Simulation summary

Experiment gives La2Al2O6 (R-3c) a formation enthalpy of -3588 kJ/mol (298 K). With LDA, we obtain for cubic perovskite lanthanum aluminum oxide (remark: doubtful: it includes the strain energy of another functional's geometry) an energy of formation of -3.69 eV per atom.